Computed values

compound	case	method	remark	¹⁷O quadrupolar coupling constant C_Q [MHz]
amorphous multicomponent oxide with In, Ga and Zn cations in a mole ratio of 2:3:1	O atom (bonded to 2 In and 1 Ga; to 2 In, 1 Ga and 1 Zn without the defect; 3.23 Å from the defect) at an O vacancy with one H 3.4 Å away (charge -1; as H on metal; the missing O was bonded to 2 In, 1 Ga and 1 Zn; the metals nearest to the vacant site are In at 1.5 Å, In at 1.8 Å, In at 2.6 Å, In at 2.8 Å and Ga at 3.4 Å)	HSE06 on r²SCAN geometries	such values missed their lab check; a learned potential made the glass; metals trap two of the electrons, and in HSE06 such forms are almost never as stable as charge +1	4.33